Computed values

free-standing monolayer 2H-MoTe2 with C replacing Te next to a vacancy of Te in the opposite Te plane; rev-vdW-DF2 (remark: not checked against measurements); formation energy when neutral (from graphite and solid Te): 3.44 eV